First-principles data

r²SCAN predicts that TaIrSi (space group Pnma) (remark: +0.56 eV on another face) has a r²SCAN adsorption energy difference ΔE_H − ΔE_OH of 0.85 eV.